Computed values

P substituting for Sc at the Σ11 (113)[1-10] symmetric tilt grain boundary in L12 Al3Sc, substituting on the most compressed Sc site, one solute atom per 1.11 nm² by DFT (r2SCAN) (remark: not checked against measurements; the solute relaxes over 1 Å off that site) -> segregation energy from a substitutional site in bulk Al3Sc (negative if bound) -0.32 eV